Computed values

Q³ α-cristobalite SiO2(101) surface (4.9 SiOH nm⁻²), band of the bend of OH bonded to In (mixed with the torsion of OH bonded to Si; the lower in wavenumber of 2 such; one mode per cell) at the reacting site after the step In-O-H* + HfCl4 → In-O-HfCl3* + HCl (earlier: InMe3 binds at O-H and loses Me as CH4, then H2O replaces the grafted group's Me with OH, releasing CH4 (twice)), lateral cell size 1.6 nm²; rev-vdW-DF2 (remark: not checked against measurements; the product may have lower forms); IR intensity per cell from the dynamic dipole normal to the surface: 0.0 km/mol
pristine Mo(110) slab, band of the umbrella of CH3 bonded to In and Mo (one mode per cell) at the reacting site after the step InMe3 → InMe2* + Me*, lateral cell size 1.1 nm²; DFT (PBEsol) (remark: not checked against measurements; the product may have lower forms); IR intensity per cell from the dynamic dipole normal to the surface: 0.2 km/mol
pristine Ir(111) slab, band of the Si-H stretch of SiH2 bonded to three Ir (the higher in wavenumber of 2 such; one mode per cell) at the reacting site before the step SiH3* → SiH2* + H* (earlier: SiH4 dissociates at its bond to H), lateral cell size 1.0 nm²; rev-vdW-DF2 (remark: not checked against measurements; one H had left the Si atom beforehand, which the equation doesn't show); IR intensity per cell from the dynamic dipole normal to the surface: 17 km/mol
AlN(10-10) surface with each top-layer Al capped by one NH2 and each top-layer N by one H, band of the Al-N stretch of NH2 bonded to Al and Mo (mixed with the wag of NH2 bonded to Al; 2 modes per cell) at the reacting site after the step N-H* + MoO2Cl2 → N-MoO2Cl* + HCl, lateral cell size 0.9 nm²; DFT (PBEsol) (remark: not checked against measurements; the product may have lower forms; less sure, as it couples to atoms that were held; rough, from few k-points); total in-plane IR intensity per cell (both components added): 140 km/mol